Computed values

r²SCAN predicts that HfZrO4 (space group P21/c) (remark: doubtful: it includes the strain energy of another functional's geometry) has a total energy with respect to the Pc structure of 29.98 meV atom⁻¹.